Calculated properties

Q: What does hybrid DFT (HSE06) give for Zn3FeSe3S in Pmm2?
A: The calculated band-gap energy is 2.47 eV.

Task: estimate the DFT (r2SCAN) result for NbGaSi in C2/c.
Answer: incompressibility 159 GPa